When one impact of a neutral 25 eV Cl atom on clean Cu(111) surface (arriving at 90° to the surface plane, directed at a point 0.1 Å from the highest copper atom, line of approach 0.10 Å from top Cu and 1.36 Å from Cu 2.1 Å down from the top, target at 0 K, depths beneath the host's outermost atom, negative toward the vacuum) is calculated with r2SCAN molecular dynamics (remark: one trajectory, not a mean), the gain in potential energy (at 0.7 fs) is -1.70 eV, the gain in potential energy (at 5.9 fs) is -2.66 eV, the gain in potential energy (at 11 fs) is -2.93 eV, the gain in potential energy (at 16.5 fs) is 9.10 eV, the gain in potential energy (at 18.7 fs) is 15.81 eV and the gain in potential energy (at 32.6 fs) is 5.04 eV.
We ran r2SCAN molecular dynamics on the recoil ejection of SiF2 from the surface of reconstructed amorphous SiO2 with free OH, plus 5.5 HF per nm² (individual trajectory after a 19.89 eV surface-normal kick toward the vacuum on SiF2 as a whole, linked to the slab by 2 Si–O bonds, its Si located 2.10 Å below the uppermost atom, 1.45 nm² cell at 0 K) (remark: a learned potential made the glass) and found that its gain in potential energy (at 72.84 fs) is 12.16 eV, its gain in potential energy (at 95.34 fs) is 13.01 eV, its gain in potential energy (at 119.34 fs) is 12.94 eV and its gain in potential energy (at 152.34 fs) is 12.73 eV.
When the recoil ejection of O from the surface of initially bare Al(110), then modified (added O: 8.9 per nm²) (kick along the outward normal to the O atom, which has 2 O-Al bonds to the surface and is outermost, 0.90 nm² cell at 0 K, one trajectory after a recoil of 11.0 eV) is calculated with r2SCAN molecular dynamics, the gain in potential energy (at 4.78 fs) is 1.39 eV, the gain in potential energy (at 10.17 fs) is 4.11 eV, the gain in potential energy (at 15.67 fs) is 5.96 eV, the gain in potential energy (at 23.82 fs) is 7.12 eV, the gain in potential energy (at 33.53 fs) is 8.08 eV and the gain in potential energy (at 45 fs) is 8.87 eV.
When one impact of a neutral 15 eV Ar atom on reconstructed adsorbate-free β-Si3N4(0001) (normal impact, 0.1 Å off the highest Si site, straight-line path 0.10 Å from an Si 0.6 Å beneath the top and 1.66 Å from an N at the top, slab temperature 0 K, depth zero at the host's top atom, positive beneath and negative above it) is calculated with r2SCAN molecular dynamics (remark: one trajectory, not a mean), the gain in potential energy (at 1.3 fs) is -0.02 eV, the gain in potential energy (at 8.9 fs) is 0.05 eV, the gain in potential energy (at 16.6 fs) is 0.75 eV, the gain in potential energy (at 24.8 fs) is 4.09 eV, the gain in potential energy (at 30.9 fs) is 9.14 eV and the gain in potential energy (at 47.2 fs) is 7.54 eV.
When one impact of a neutral 25 eV Ar atom on hydroxylated m-HfO2(-111) (2.3 terminal + 2.3 bridging OH nm⁻²) after 3.1 nm⁻² OH → Cl exchanges (projectile launched perpendicular to the surface, aimed to miss hafnium 1.4 Å deep by 0.33 Å and oxygen 0.9 Å deep by 1.66 Å, 0 K substrate, depths taken from the highest host atom, negative above it) is calculated with r2SCAN molecular dynamics (remark: one trajectory, not a mean), the gain in potential energy (at 38 fs) is 5.10 eV, the gain in potential energy (at 47 fs) is 4.26 eV, the gain in potential energy (at 56 fs) is 6.42 eV, the gain in potential energy (at 65 fs) is 8.15 eV, the gain in potential energy (at 83 fs) is 8.12 eV and the gain in potential energy (at 92 fs) is 8.87 eV.
When the recoil ejection of Ti from the surface of initially bare TiN(100), then modified (N replaced by 3 Cl: 2.8 per nm²) (kick along the outward normal to the Ti atom, which has 1 Ti-N and 4 Ti-Cl bonds to the surface and lies 0.48 Å below the highest atom, 0.71 nm² cell at 0 K, one trajectory after a recoil of 9.7 eV) is calculated with r2SCAN molecular dynamics, the gain in potential energy (at 8.67 fs) is 1.08 eV, the gain in potential energy (at 18.09 fs) is 1.94 eV, the gain in potential energy (at 26.35 fs) is 2.73 eV, the gain in potential energy (at 37.24 fs) is 4.37 eV, the gain in potential energy (at 50.48 fs) is 6.12 eV and the gain in potential energy (at 64.02 fs) is 7.12 eV.
We ran r2SCAN molecular dynamics on one impact of a neutral 25 eV Kr atom on Mo(110) covered by a half-monolayer O adlayer in threefold hollows, (2×1) periodicity (normally incident, aim offset 0.1 Å from the highest Mo atom, line passing O (1.1 Å above the top) at 1.77 Å and O (1.1 Å above the top) at 1.78 Å, slab 0 K, depth origin at the host's highest atom, increasing downward, negative above) (remark: one trajectory, not a mean) and found that its gain in potential energy (at 1.3 fs) is -0.04 eV, its gain in potential energy (at 9.8 fs) is 0.02 eV, its gain in potential energy (at 18.4 fs) is 0.66 eV, its gain in potential energy (at 27.3 fs) is 3.07 eV, its gain in potential energy (at 37.4 fs) is 12.38 eV and its gain in potential energy (at 40 fs) is 14.78 eV.
When the recoil ejection of Zn from the surface of hydroxylated wurtzite ZnO(0001), with 5.6 bridging OH per nm² (Zn atom 2.37 Å below the topmost atom, with 4 Zn-O bonds to the surface, 12.24 eV recoil along the outward surface normal, 1.08 nm² cell, 0 K, single trajectory) is calculated with r2SCAN molecular dynamics, the gain in potential energy (at 8.8 fs) is 0.92 eV, the gain in potential energy (at 17.8 fs) is 2.68 eV, the gain in potential energy (at 28.23 fs) is 4.20 eV, the gain in potential energy (at 41.73 fs) is 6.36 eV, the gain in potential energy (at 56.73 fs) is 7.43 eV and the gain in potential energy (at 73.23 fs) is 8.08 eV.
When one impact of a neutral 15 eV Ar atom on Si(100)-(2×1):F with one F per dimer Si atom (polar angle 0°, aim offset 0.1 Å from the middle of the largest open gap between the top atoms, incoming line 1.89 Å from Si (1.2 Å below top) and 0.15 Å from Si (2.5 Å below top), 0 K substrate, depths below the host's highest atom, negative above it) is calculated with r2SCAN molecular dynamics (remark: one trajectory, not a mean), the gain in potential energy (at 1.3 fs) is -0.03 eV, the gain in potential energy (at 8.9 fs) is 0.00 eV, the gain in potential energy (at 16.6 fs) is 0.09 eV, the gain in potential energy (at 24.2 fs) is 0.21 eV, the gain in potential energy (at 31.9 fs) is 0.70 eV and the gain in potential energy (at 39.9 fs) is 2.75 eV.